Calculated properties

| compound | space group | functional | result |
|---|---|---|---|
| rhombohedral Na2ZnGeBr6 | R3 | r2SCAN+rVV10 | density-of-states mass of conduction electrons 1.1 m_e; effective conduction band density of states (300 K) 2.7e+19 cm⁻³; splitting between the lowest and second-lowest conduction bands 0.67 eV; mh* 5.2 m_e; density of states effective mass of holes 9.6 m_e; hole effective density of states (Nv) at 300 K 7.4e+20 cm⁻³ |
| monoclinic Tl2UGeSe4 | P2/m | r2SCAN+rVV10 | density-of-states mass of conduction electrons 4.7 m_e; effective conduction band density of states (300 K) 2.6e+20 cm⁻³; CB1–CB2 separation within the CBM spin channel 0.06 eV; mh* 1.6 m_e; density of states effective mass of holes 4.9 m_e; hole effective density of states (Nv) at 300 K 2.7e+20 cm⁻³ |
| tetragonal BiAlRuO6 | P42nm | r2SCAN meta-GGA | density-of-states mass of conduction electrons 0.45 m_e; effective conduction band density of states (300 K) 7.7e+18 cm⁻³; CB1–CB2 separation within the CBM spin channel 0.04 eV; mh* 1.5 m_e; density of states effective mass of holes 5.8 m_e; hole effective density of states (Nv) at 300 K 3.5e+20 cm⁻³ |
| orthorhombic K2PdPtO4 | Amm2 | r2SCAN meta-GGA | density-of-states mass of conduction electrons 25 m_e; effective conduction band density of states (300 K) 3.1e+21 cm⁻³; CB1–CB2 separation within the CBM spin channel 0.00 eV; mh* 12 m_e; density of states effective mass of holes 8.7 m_e; hole effective density of states (Nv) at 300 K 6.4e+20 cm⁻³ |
| K2CdHfSe4 | P2/m | r2SCAN+rVV10 | density-of-states mass of conduction electrons 1.7 m_e; effective conduction band density of states (300 K) 5.4e+19 cm⁻³; splitting between the lowest and second-lowest conduction bands 0.77 eV; mh* 0.57 m_e; density of states effective mass of holes 0.96 m_e; hole effective density of states (Nv) at 300 K 2.4e+19 cm⁻³ |
| monoclinic VSb2F8 | C2/c | r2SCAN+U | density-of-states mass of conduction electrons 0.88 m_e; effective conduction band density of states (300 K) 2.1e+19 cm⁻³; CB1–CB2 separation within the CBM spin channel 0.22 eV; exchange splitting between the conduction band minima of the two spin channels 0.07 eV; density of states effective mass of holes 19 m_e; hole effective density of states (Nv) at 300 K 2.1e+21 cm⁻³ |
| monoclinic CsRbTcO4 | P21/m | r2SCAN meta-GGA | density-of-states mass of conduction electrons 20 m_e; effective conduction band density of states (300 K) 2.2e+21 cm⁻³; CB1–CB2 separation within the CBM spin channel 0.02 eV; density of states effective mass of holes 18 m_e; hole effective density of states (Nv) at 300 K 2e+21 cm⁻³; separation of the two highest valence bands in the VBM spin channel 0.00 eV |
| monoclinic Cu3Sc2(SeO3)6 | P21/c | r2SCAN meta-GGA | density-of-states mass of conduction electrons 13 m_e; effective conduction band density of states (300 K) 1.1e+21 cm⁻³; CB1–CB2 separation within the CBM spin channel 0.00 eV; mh* 23 m_e; density of states effective mass of holes 11 m_e; hole effective density of states (Nv) at 300 K 9.6e+20 cm⁻³ |